AsIn3PSb(010) in Cm, monoclinic, 6.5 Å film by DFT (PBEsol) => electron affinity 4.57 eV